cubic NaTaO3
functional: r²SCAN
electric field gradient Vzz at Na: 0.00 ×10²¹ V/m²
electric field gradient Vzz at Ta: 0.00 ×10²¹ V/m²
electric field gradient Vzz at O: 1.41 ×10²¹ V/m²
EFG asymmetry parameter η at the O site: 0.00
magnitude of CQ(O): 0.872 MHz
max. NQR freq. (O): 0.262 MHz

Mn1 Se3 U1 (Cmcm, No. 63)
functional: r²SCAN
effective mass of electrons: 4.90 m₀

H8 N3 O2 P1 (P2_1/c, No. 14)
functional: HSE
calculated bandgap: 6.35 eV

Ba2 Bi2 O13 Si4 (C2/c, No. 15)
functional: r2SCAN+SOC
valence-band spin splitting: 0.00 meV
spin-splitting coefficient αVB: 0.00 eV Å
conduction-band spin splitting: 0.00 meV
spin-splitting parameter α of the conduction band: 0.00 eV Å